r2SCAN+rVV10 predicts that KGaSe₂ (I4/mcm, No. 140) has a net magnetic moment of 0.00 μB/atom. r2SCAN gives Ca₂C (P4/mmm, No. 123) a net magnetic moment of 0.00 μB/atom. r2SCAN gives MgCu2-type BaRh₂ a net magnetic moment of 0.17 μB/atom. r2SCAN predicts that ScAlSi (Cmcm, No. 63) has a net magnetic moment of 0.00 μB/atom. LDA gives Li3P (P63/mmc) a net magnetic moment of 0.00 μB/atom. r2SCAN gives YbTh(PO₄)₂ (Pc, No. 7) a net magnetic moment of 0.00 μB/atom. r2SCAN gives ZrTaTc2 (Fm-3m) a net magnetic moment of 0.00 μB/atom. r2SCAN+rVV10 predicts that Sr2NbO3N (Imm2) has a net magnetic moment of 0.00 μB/atom. r2SCAN+rVV10 predicts that β-SeO2 (Pmc21) has a net magnetic moment of 0.00 μB/atom. PBEsol gives Rh₂CdSn (Fm3̄m, No. 225) a net magnetic moment of 0.00 μB/atom. vdW-DF3-opt2 predicts that ZrTe₃ (Cmcm, No. 63) has a net magnetic moment of 0.00 μB/atom. rev-vdW-DF2 predicts that K4H3(OH) (R3m) has a net magnetic moment of 0.00 μB/atom. PBE gives KGeClF₂ (P2₁/m, No. 11) a net magnetic moment of 0.00 μB/atom. rev-vdW-DF2 gives BaHI (P4/nmm) a net magnetic moment of 0.00 μB/atom. r2SCAN+rVV10 predicts that Mg₂Al₂PbC₂ (P3̄m1, No. 164) has a net magnetic moment of 0.00 μB/atom. r2SCAN+rVV10 predicts that LiAgBr2 (I41/amd) has a net magnetic moment of 0.00 μB/atom. LDA predicts that Ga₄Al₆Sn (Immm, No. 71) has a net magnetic moment of 0.00 μB/atom. PBEsol predicts that GeOsS (Pmn21) has a net magnetic moment of 0.00 μB/atom. rev-vdW-DF2 gives LiMgN (P4/nmm) a net magnetic moment of 0.00 μB/atom. r2SCAN predicts that Nd3CuSnS7 (P63) (remark: 4f moments left out) has a net magnetic moment of 0.00 μB/atom. r2SCAN+rVV10 predicts that PbClF (P6̄2m, No. 189) has a net magnetic moment of 0.00 μB/atom. r2SCAN predicts that YNiBC (P4/nmm, No. 129) has a net magnetic moment of 0.00 μB/atom. r2SCAN predicts that KIn(SeO₄)₂ (R3̄, No. 148) has a net magnetic moment of 0.00 μB/atom. r2SCAN+rVV10 predicts that GeAsSe (R-3m) has a net magnetic moment of 0.00 μB/atom.